{"formula": "Se7TeV2W2", "sg": "P3m1", "xc": "PBE+D3(BJ)", "net magnetic moment μ [μB per atom]": 0.14}
{"formula": "SrTiO3", "sg": "Amm2", "case": "+1.6% uniaxial strain along [100], other dimensions held", "xc": "DFT-PBEsol", "strain energy [meV atom⁻¹]": 2.879, "uniaxial stress σ (positive in tension) [GPa]": 5.095}